wurtzite GaAs (space group P63mc), (11-20) surface | r2SCAN | specific surface energy 0.6 J m-2 [experiment: GaAs (F-43m): surface energy = 0.76 J/m² (single crystal, (110) face, double cantilever beam)]
HgGeN2 (space group Pna21), (110) surface | r2SCAN (remark: may be polar) | specific surface energy 1.2 J m-2
As2S3 (space group Pnma), (201) face | r2SCAN+rVV10 | specific surface energy 0.2 J m-2
TiNb4Mo3 (space group R-3m), (10-11) face | PBEsol | specific surface energy 3.0 J m-2
Sb2O3 (space group Fd-3m), (331) surface | r2SCAN | specific surface energy 0.1 J m-2
Sr4Mn3O10 (space group Cmce), (001) face | r2SCAN+U | specific surface energy 1.0 J m-2
ordered CdTe0.75S0.25 (space group P3m1), (10-10) face | r2SCAN+rVV10 | specific surface energy 0.3 J m-2
Ni5ZnAl2 (space group Cmmm), (010) surface, no spin | r2SCAN | specific surface energy 2.3 J m-2
LiRhTiO4 (space group Imma), (001) face | r2SCAN (remark: may be polar) | specific surface energy 1.3 J m-2
YTa3O9 (space group P21/m), (101) face | r2SCAN (remark: may be polar) | specific surface energy 2.0 J m-2
Hf2NiAl3 (space group R-3m), (11-23) face | r2SCAN | specific surface energy 2.0 J m-2
Mg5Rh2 (space group P63/mmc), (10-10) face | PBEsol | specific surface energy 1.1 J m-2
Fe6Ge5 (space group C2/m), (021) face | r2SCAN | specific surface energy 1.2 J m-2
PrZn2Ga2 (space group I4/mmm), (101) face | r2SCAN | specific surface energy 1.3 J m-2
pyrochlore Sm2Zr2O7, (110) face | r2SCAN | specific surface energy 1.4 J m-2
Y2Ir3Si (space group R-3m), (11-23) face | r2SCAN | specific surface energy 1.8 J m-2
V5Ru2Os (space group I4/mmm), (116) face | r2SCAN+rVV10 | specific surface energy 3.5 J m-2
AlHf4N3 (space group P63/mmc), (10-12) face | r2SCAN | specific surface energy 2.1 J m-2
Mg2Ir6B (space group Fm-3m), (331) face | r2SCAN | specific surface energy 2.3 J m-2
CsNaZnTe2 (space group C2/c), (20-1) face | r2SCAN+rVV10 | specific surface energy 0.3 J m-2
Hf3C2O (space group C2/m), (310) surface | r2SCAN+rVV10 | specific surface energy 2.1 J m-2
Sc3AsTe3 (space group P21/m), (100) face | r2SCAN | specific surface energy 0.3 J m-2
Pd5Al3 (space group Pbam), (201) face | r2SCAN | specific surface energy 1.5 J m-2
ottemannite Sn2S3 (space group Pnma), (102) face | r2SCAN+rVV10 | specific surface energy 0.3 J m-2
Y4MgIr (space group F-43m), (100) face | r2SCAN | specific surface energy 1.1 J m-2
anti-CdI2-type Ti2O, (0001) face | r2SCAN | specific surface energy 1.8 J m-2
L12 MnZn3, (100) face | r2SCAN | specific surface energy 1.4 J m-2
Sc6O5 (space group C2/m), (20-1) face | r2SCAN | specific surface energy 1.3 J m-2
AsTeSe2 (space group P1), (1-10) face | r2SCAN | specific surface energy 0.0 J m-2
Mn5Ga3 (space group P63/mcm), (0001) face | r2SCAN | specific surface energy 1.4 J m-2
CdGeN2 (space group Pna21), (010) face | r2SCAN | specific surface energy 1.6 J m-2
NaInP2Se6 (space group Fdd2), (100) face | r2SCAN | specific surface energy 0.2 J m-2